First-principles data

the Σ5 (210)[001] symmetric tilt grain boundary in L12 Al3Sc, pulled along its normal at 0 K with the lateral lattice held, 56-site bicrystal 4.1 Å across at its narrowest with boundaries 13 Å apart, 450 eV cutoff, strain counted from the clean bicrystal's length, tension positive | DFT (r2SCAN) (remark: not fully relaxed) | normal stress (at 17.25% strain): 8.2 GPa | normal stress (at 18% strain): 8.9 GPa
hcp Ru, (20$\bar{2}$1)[1$\bar{2}$10] symmetric tilt GB, elongated normal to the grain boundary at 0 K with transverse dimensions constrained, 44-site bicrystal of least width 2.7 Å, boundaries separated by 13 Å, 450 eV plane-wave cutoff, strain based on the clean bicrystal's length, positive values tensile | DFT (r2SCAN) | normal stress (at 0% strain): 0.1 GPa | normal stress (at 3% strain): 15.2 GPa | normal stress (at 6% strain): 26.6 GPa | normal stress (at 9% strain): 34.4 GPa | normal stress (at 12% strain): 36.2 GPa | normal stress (at 12.75% strain): 36.0 GPa
O interstitial at the Σ5 (210)[001] symmetric tilt GB in fcc Cu, one oxygen atom for every 0.14 nm² of grain boundary, elongated normal to it at 0 K with transverse dimensions constrained, 30-site bicrystal of least width 3.6 Å, boundaries separated by 12 Å, strain based on the clean bicrystal's length, positive values tensile | RPBE (remark: a rearranged structure's, as it has already given way in part) | normal stress (at 18% strain): 7.4 GPa | normal stress (at 21% strain): 7.0 GPa | normal stress (at 24% strain): 8.8 GPa
Σ3 (111)[1$\bar{1}$0] STGB in RuAl (CsCl structure), elongated normal to the grain boundary at 0 K with transverse dimensions constrained, 28-site bicrystal of least width 4.2 Å, boundaries separated by 12 Å, 450 eV plane-wave cutoff, strain based on the clean bicrystal's length, positive values tensile | DFT (r2SCAN) | normal stress (at 16.5% strain): 28.6 GPa